First-principles data

* ScAlN<sub>2</sub> (space group R3m, No. 160), +1.5% biaxial strain in the (10-10) plane: DFT-PBEsol (remark: without LO-TO splitting) highest Γ-point phonon frequency 665 1/cm